Compound  Space group  Case  Method  Remark  Result
GaGe8As  Imm2  temperature: 300  r2SCAN  -  lattice thermal conductivity in its best direction at 300 K by the Boltzmann equation in r2SCAN 43.08 W/(m K); mean lattice thermal conductivity with one isotope of each element at 300 K by the Boltzmann equation in r2SCAN 43.10 W/(m K); share of the heat-carrying phonons' scattering that is by four-phonon collisions at 300 K by the Boltzmann equation in r2SCAN 7.7 %; free path beyond which half of the heat is carried at 300 K by the Boltzmann equation in r2SCAN 301.3 nm; lattice thermal conductivity along a at 300 K by the Boltzmann equation in r2SCAN 43.08 W/(m K); lattice thermal conductivity along b at 300 K by the Boltzmann equation in r2SCAN 35.70 W/(m K)
MgHgSi2P4  I-4  -  HSE06  -  volume 21 Å³/atom
NbV2Si  Ama2  -  r2SCAN  -  formation energy -0.4 eV/atom
Cs3AsTe3(0 1 1) surface  P2_1/c  -  r2SCAN+rVV10  -  surface energy 0.3 J/m2
FeC2  P-6m2  -  r2SCAN  -  volume 8 Å³/atom
YOF  P-4  -  r2SCAN  -  bulk modulus 121 GPa
YAlTeO6  P-31c  -  r2SCAN  -  bulk modulus 166 GPa
Mg2HgTe3(01-14) surface  P3m1  -  r2SCAN+rVV10  -  surface energy 0.4 J/m2
HgHf2Zr3Ta2O16  P1  temperature: 300  Boltzmann equation in r2SCAN  -  mean lattice thermal conductivity in r2SCAN at 300 K 4.26 W/(m K); lattice thermal conductivity in its worst direction at 300 K by the Boltzmann equation in r2SCAN 3.66 W/(m K); ratio of the best direction's lattice thermal conductivity to the worst's at 300 K by the Boltzmann equation in r2SCAN 1.30; mean width of the phonons, as a share of their frequency, in r2SCAN at 300 K 2.3 %; share of the lattice thermal conductivity that is tunnelling between modes at 300 K by the Boltzmann equation in r2SCAN 15.81 %
Ag2SiSeS2  Cmc21  -  DD-r2SCANH with spin-orbit coupling  -  excess of the least direct gap over the band gap by DD-r2SCANH 0.23 eV
Ta4PtP(1 1 0) surface  P4/mcc  -  r2SCAN  -  surface energy 2.5 J/m2
ThRhSn(10-10) surface  P-62m  -  r2SCAN+rVV10  -  surface energy 1.6 J/m2
K2Ti4O9  C2/m  temperature: 300  HSE06  -  lattice thermal conductivity along c at 300 K by the Boltzmann equation in HSE06 2.04 W/(m K)
Rb3Zn7TlSn6Sb10  R3c  -  HSE06  -  formation energy -0.2 eV/atom
KBi3  Pm-3m  -  r2SCAN+rVV10  -  formation energy -0.2 eV/atom
Ba4Zr3O10  I4/mmm  -  r2SCAN  -  bulk modulus 138 GPa
Zn6Ge5SiAs12  C2  -  r2SCAN  -  shear modulus 45 GPa; Young's modulus 111 GPa
HfTiSn2O6  R3m  -  r2SCAN  -  density 6.92 g/cm³; energy above competing phases 140 meV/atom; cohesive energy 6.02 eV/atom
Zr2Nb2C3O  R-3m  -  r2SCAN  -  volume 12 Å³/atom
Tl2HfSi3O9(10-10) surface  P6_3/m  -  r2SCAN  -  surface energy 0.8 J/m2
Ca2MoO5(0 1 0) surface  C2  -  r2SCAN  may be polar  surface energy 0.8 J/m2
PtSiS3(0 0 1) surface  C2/m  -  r2SCAN+rVV10  -  surface energy 0.1 J/m2
(S12)(CO2)  R-3m  -  HSE06+D3  -  volume 24 Å³/atom
VPd3  P6_3/mmc  -  r2SCAN  -  net magnetic moment 0.0 μB/atom